Calculated properties

Compound & Symmetry & System & Theory & Remark & Result \\
\hline
monoclinic hafnium oxide & P2$_1$/c & missing hafnium atom paired with the hydrogen interstitial, total spin moment of 0 μB in the +1 charge state and 1 μB in the 0 charge state, with a metastable structure in the 0 charge state & DD-r2SCAN & - & ΔQ (+1/0) 5.33 amu^½ Å; maximum atomic displacement between charge states +1 and 0 0.76 Å \\
O_i point defect near the interface of a-HfO$_2$ on a-InGaZnO$_4$ & - & 0.8 Å into the amorphous InGaZnO4 from interface 2, bonded to 1 Hf + 1 In + 1 O at charge +1, bonded to 1 Ga + 2 Hf at charge -2 & HSE06 hybrid DFT & one site in one model; one charge is only metastable; the glass itself may hold the carrier; includes a wider rearrangement of the stack; not converged with the cell's size; this method missed its lab check; includes rebonding & ΔQ (0/-2) 37.3 amu^½ Å \\
interstitial O near the interface of amorphous Al2O3 on amorphous In3GaZn2O8 & - & 7.3 Å into the amorphous In3GaZn2O8 from interface 2, bonded to 1 In + 1 O + 1 Zn at charge +2, bonded to 2 In + 2 Zn at charge -2 & HSE06 hybrid DFT & one site in one model; the glass itself may hold the carrier; this method missed its lab check; includes rebonding & ΔQ (0/-2) 14.5 amu^½ Å \\
zinc-blende ZnSe & - & copper dopant on a zinc site, net spin moment: 1 μB for charge 0, 0 μB for charge -1 & HISS & - & ΔQ (0/-1) 2.37 amu^½ Å; maximum atomic displacement between charge states 0 and -1 0.09 Å \\
alpha-gallium nitride & - & fluorine dopant on a nitrogen site paired with a germanium dopant on a gallium site, net spin moment: 0 μB for charge +3, 1 μB for charge +2 & DD-r2SCAN & one charge is never the lowest (negative U); the pair isn't bound at some charges & ΔQ (+3/+2) 4.03 amu^½ Å; maximum atomic displacement between charge states +3 and +2 0.80 Å \\
cubic gallium arsenide & - & selenium dopant on an arsenic site paired with the hydrogen interstitial, total spin moment of 0 μB in the +2 charge state and 1 μB in the +1 charge state, with a metastable structure in the +1 charge state & r2SCAN meta-GGA & one charge is never the lowest (negative U); the pair isn't bound at some charges & ΔQ (+2/+1) 2.94 amu^½ Å; maximum atomic displacement between charge states +2 and +1 0.21 Å \\
zircon-type hafnium silicate & - & bismuth dopant on a hafnium site, net spin moment: 1 μB for charge 0, 0 μB for charge -1 & DD-r2SCAN & - & ΔQ (0/-1) 1.52 amu^½ Å; maximum atomic displacement between charge states 0 and -1 0.08 Å \\
zinc-blende indium phosphide & F$\bar{4}$3m & silver dopant on an indium site, net spin moment: 1 μB for charge -1, 0 μB for charge -2 & r2SCAN meta-GGA & - & ΔQ (-1/-2) 2.07 amu^½ Å; maximum atomic displacement between charge states -1 and -2 0.07 Å \\
alpha-quartz germanium dioxide & - & hydrogen interstitial, net spin moment: 0 μB for charge +1, 1 μB for charge 0 & DD-r2SCAN & one charge is never the lowest (negative U) & ΔQ (+1/0) 6.47 amu^½ Å; maximum atomic displacement between charge states +1 and 0 0.51 Å \\
zinc-blende Si$_{0.5}$Ge$_{0.5}$ & F$\bar{4}$3m & boron dopant on a germanium site paired with a missing germanium atom, ordered-alloy cell, spin magnetization 0 μB with defect charge -1 and 1 μB with defect charge -2, defect charge -1 taken in a metastable atomic arrangement & HSE06 hybrid DFT & the same atoms are lower as another defect; the spin is unsure; the pair isn't bound at some charges & ΔQ (-1/-2) 1.81 amu^½ Å; maximum atomic displacement between charge states -1 and -2 0.29 Å \\
α-Al2O3 & R-3c & C on Al's site next to a vacancy of O, net spin 1 μB at charge -2 and 0 μB at charge -3, in a metastable form at charge -2 & r2SCAN meta-GGA & it has rearranged away from the named sites; the same atoms are lower as another defect; one charge is never the lowest (negative U); a lower electronic state was found & ΔQ (-2/-3) 7.96 amu^½ Å; maximum atomic displacement between charge states -2 and -3 1.15 Å \\
alpha-quartz silica & P3$_2$21 & hafnium dopant on a silicon site paired with the sodium interstitial, net spin moment: 1 μB for charge 0, 0 μB for charge -1 & HSE06 hybrid DFT & one charge is never the lowest (negative U) & ΔQ (0/-1) 15.96 amu^½ Å; maximum atomic displacement between charge states 0 and -1 1.47 Å \\
bixbyite In2O3 & Ia-3 & C on O's site, net spin 1 μB at charge +3 and 0 μB at charge +2 & r2SCAN meta-GGA & it has rearranged away from the named sites; a lower state was found; one charge is never the lowest (negative U) & ΔQ (+3/+2) 6.94 amu^½ Å; maximum atomic displacement between charge states +3 and +2 0.57 Å \\
C-type yttrium oxide & - & manganese dopant on an yttrium site, Y site surrounded by 6 O atoms averaging 2.28 Å away, m$_{tot}$(q = +1) = 3 μB, m$_{tot}$(q = 0) = 4 μB & HISS & - & ΔQ (+1/0) 3.07 amu^½ Å; maximum atomic displacement between charge states +1 and 0 0.41 Å \\
ordered Hf$_{0.5}$Zr$_{0.5}$O$_2$ & Pc & nitrogen dopant on an oxygen site, 2Hf+1Zr-coordinated O site (mean 2.11 Å), net spin polarization 1 μB in the 0 charge state and 0 μB in the -1 charge state, -1 state taken in its metastable configuration & HSE06 hybrid DFT & one charge is never the lowest (negative U) & ΔQ (0/-1) 2.80 amu^½ Å; maximum atomic displacement between charge states 0 and -1 0.13 Å \\
diamond cubic silicon & Fd$\bar{3}$m & substitutional gold impurity paired with the manganese interstitial, net spin moment: 4 μB for charge 0, 5 μB for charge -1 & DD-r2SCAN & - & ΔQ (0/-1) 1.39 amu^½ Å; maximum atomic displacement between charge states 0 and -1 0.08 Å \\
wurtzite aluminum nitride & P6$_3$mc & phosphorus dopant on an aluminum site, total spin moment of 1 μB in the +1 charge state and 0 μB in the 0 charge state, with a metastable structure in the +1 charge state & DD-r2SCAN & one charge is never the lowest (negative U) & ΔQ (+1/0) 2.58 amu^½ Å; maximum atomic displacement between charge states +1 and 0 0.52 Å \\
hexagonal lanthanum oxide & - & nickel dopant on a lanthanum site, net spin moment: 1 μB for charge -2, 0 μB for charge -3 & DD-r2SCAN & it has rearranged away from the named sites; a lower electronic state was found & ΔQ (-2/-3) 5.23 amu^½ Å; maximum atomic displacement between charge states -2 and -3 0.50 Å \\
beta-silicon nitride & - & phosphorus dopant on a silicon site paired with a phosphorus dopant on a silicon site, total spin moment of 1 μB in the +1 charge state and 0 μB in the 0 charge state, with a metastable structure in the 0 charge state & HISS & one charge is never the lowest (negative U) & ΔQ (+1/0) 2.42 amu^½ Å; maximum atomic displacement between charge states +1 and 0 0.49 Å \\
rutile titanium dioxide & P4$_2$/mnm & rhenium dopant on a titanium site, net spin moment: 0 μB for charge +3, 1 μB for charge +2 & r2SCAN meta-GGA & depends on the cell's size & ΔQ (+3/+2) 2.33 amu^½ Å; maximum atomic displacement between charge states +3 and +2 0.10 Å \\
tetragonal SrTiO3 & I4/mcm & Au on Ti's site, net spin 1 μB at charge 0 and 0 μB at charge -1 & r2SCAN meta-GGA & one charge is never the lowest (negative U); depends on the cell's size; may include a distortion of the host itself & ΔQ (0/-1) 4.24 amu^½ Å; maximum atomic displacement between charge states 0 and -1 0.38 Å \\
cubic diamond (carbon) & - & substitutional silicon impurity paired with the hydrogen interstitial, total spin moment of 0 μB in the +1 charge state and 1 μB in the 0 charge state, with a metastable structure in the +1 charge state & HISS & the pair isn't bound at some charges & ΔQ (+1/0) 2.54 amu^½ Å; maximum atomic displacement between charge states +1 and 0 1.17 Å \\
IGZO & P2/m & nitrogen dopant on an oxygen site paired with a tin dopant on a gallium site, ordered cation arrangement, O site bonded to 2 Ga and 2 Zn at 2.03 Å on average, net magnetization 1 μB (q = +3), 0 μB (q = +2) & HISS & one charge is never the lowest (negative U); the pair isn't bound at some charges & ΔQ (+3/+2) 3.54 amu^½ Å; maximum atomic displacement between charge states +3 and +2 0.28 Å \\
interstitial H near the SiO$_2$/Si$_{0.5}$Ge$_{0.5}$(001) interface, with Si$_{0.5}$Ge$_{0.5}$ strained to match Si & - & 0.6 Å from interface 1 in a-SiO$_2$, bonded to 1 Si for q = +1 and to 1 Si for q = -1 & HSE06 hybrid DFT & one site in one model; includes a wider rearrangement of the stack; its rebonding leaves an atom further out short of a bond; this method missed its lab check & ΔQ (0/-1) 7.1 amu^½ Å \\